Compound	Symmetry	System	Theory	Remark	Result	experiment
LaMnNSi	No. 129	[001] axis strained uniaxially by -2.4%	PET-OMat-S (machine-learned potential)	-	cell volume per atom 15.6 Å^3/atom	-
Ag2FeO4Zn	No. 10	↑↑↓	PBEsol	-	magnetization M 0.08 μB per atom	-
B6Co12La	No. 166	-	PBEsol	-	second-order elastic constant C13 137.8 GPa; second-order elastic constant C33 414.4 GPa; second-order elastic constant C44 138.4 GPa; highest spin moment of any atom 0.816 μB; ν_VRH 0.259; polycrystalline longitudinal sound velocity 7.118 km/s	ordered moment 0.84 μB (for Co, 2 K, 18h site, conical structure, neutron diffraction)
CaO6RuSr2	No. 87	-	HSE06	doubtful	theoretical VBM–CBM gap 0.62 eV	-
Ag2Co3Cu2	No. 12	-	MACE-MPA-0 (machine-learned potential)	-	GH 35.13 GPa; VRH Young's modulus 96.05 GPa; ν_VRH 0.367; polycrystalline longitudinal sound velocity 4.271 km/s; transverse elastic wave velocity in the polycrystal 1.959 km/s; elastic Debye temperature θD 276.3 K	-
BiKNb2O6	No. 121	-	MACE-MPA-0 (machine-learned potential)	-	cell volume per atom 13.5 Å^3/atom	-
Pd2Ni13	P-1	-	PBEsol	-	electronic DOS in a window of about ±0.4 eV centered on the Fermi energy 1.493 states/eV per atom; degree of spin polarisation around EF -66.15 %; highest spin moment of any atom 0.695 μB	-
MgTi2Pt4Zn	R-3m	-	PET-OMat-S (machine-learned potential)	-	formation enthalpy -0.80 eV atom⁻¹	-
CO2-III	No. 64	6 GPa	LMBJ	-	electron band mass 1.47 m₀	-
Cd6HgSe5Te2	No. 160	-	HSE06	-	cell volume per atom 30.8 Å^3/atom	-
ordered In0.75Al0.25P	No. 166	6 GPa	AM05	doubtful: the k-mesh, or the interpolation on it, may be too coarse	electronic DOS in a window of about ±0.2 eV centered on the Fermi energy 0.441 states/eV per atom	-
In2CS	I-42d	+1.5% uniaxial strain along [110]	HSE06	-	unit-cell parameter a 5.591 Å; lattice parameter c 10.61 Å; ρ 5.482 g cm⁻³; mean nearest-neighbor separation 2.284 Å; shortest In nearest-neighbour distance 2.171 Å; maximum first-shell bond length around indium 2.175 Å	-
ordered Zn0.375Hg0.625Se0.5Te0.5	No. 8	ordered, space group Cm, 58% unlike pairs	HSE06	-	theoretical Eg (direct) 0.180 eV	-
ClFNa	No. 139	-	HSE06	-	theoretical Eg (direct) 3.856 eV	-
Cu2PdTe6	No. 162	+0.5% biaxial strain parallel to (0001)	LDA	-	electronic DOS in a window of about ±0.2 eV centered on the Fermi energy 0.540 states/eV per atom	-
CSiWZr	No. 160	-	LDA	doubtful: it includes the strain energy of another functional's geometry	formation enthalpy -0.38 eV atom⁻¹	-
Co4FeMn2Ni5	No. 25	-	r²SCAN	doubtful: it includes the strain energy of another functional's geometry	formation enthalpy -0.06 eV atom⁻¹	-
Pb7Se3Te4	No. 166	[0001] axis strained uniaxially by +0.8%	r²SCAN	-	unit-cell parameter a 4.501 Å; lattice parameter c 77.91 Å; ρ 8.008 g cm⁻³; mean nearest-neighbor separation 3.165 Å; shortest Se nearest-neighbour distance 3.115 Å; maximum first-shell bond length around selenium 3.118 Å	-
C18H22As2O4	P-1	-	r²SCAN+D3(BJ)	-	formation enthalpy -0.22 eV atom⁻¹	-
In2Ge2S7	Fd-3m	at 2 GPa	r²SCAN	-	cell volume per atom 20.0 Å^3/atom	-
Hf3N6NbTa2	No. 156	-	PBEsol	-	formation enthalpy -1.61 eV atom⁻¹	-
BiO6Pb2Sc	No. 148	[0001] axis strained uniaxially by +0.75%	PBEsol	-	elastic strain energy 0.301 meV atom⁻¹; uniaxial stress (+ tensile, − compressive) 0.862 GPa	-
Ni4SbSn3	No. 12	-	PBEsol	-	formation enthalpy -0.33 eV atom⁻¹	-
AsLuO3	No. 160	-	r²SCAN	doubtful: two programs disagree under PBEsol	electron band mass 0.87 m₀	-